First-principles data

La$_{3}$SeS$_{2}$ in #164 by r2SCAN+rVV10 → bulk modulus B 83 GPa
chromium palladium arsenide (CrPd$_{5}$As) in #123 by r2SCAN → bulk modulus B 160 GPa
AlPO4 in P21 by r2SCAN → bulk modulus B 17 GPa [observed: AlPO4 (phase not stated): bulk modulus = 36 GPa]
CaMgRhGe2 in I-4m2 by r2SCAN → bulk modulus B 84 GPa
NiGeTeO$_{6}$ in #163 by r2SCAN+U → bulk modulus B 160 GPa
TiAl$_{12}$ intermetallic in #204 by r2SCAN → bulk modulus B 84 GPa
monoclinic AgK$_{2}$F$_{4}$ by r2SCAN → bulk modulus B 35 GPa
strontium nickel gold phosphide (Sr$_{2}$NiAuP$_{2}$) in #187 by r2SCAN → bulk modulus B 77 GPa
RhAg4Zn5 in P4/mmm by r2SCAN → bulk modulus B 117 GPa
Zr4InC2 in R-3m by r2SCAN → bulk modulus B 127 GPa
barium zirconium nitride (BaZr$_{3}$N$_{4}$) in #194 by r2SCAN → bulk modulus B 190 GPa
NbW6Mo5 in Immm by r2SCAN → bulk modulus B 288 GPa
PtNb$_{2}$Se$_{2}$S$_{4}$ in #12 by r2SCAN+rVV10 → bulk modulus B 45 GPa
YNbRu$_{2}$ intermetallic in #123 by r2SCAN → bulk modulus B 167 GPa
CoBaSiO$_{4}$ in #173 by r2SCAN+U → bulk modulus B 76 GPa
Sr2Cu3InSn4 in P-4m2 by r2SCAN → bulk modulus B 60 GPa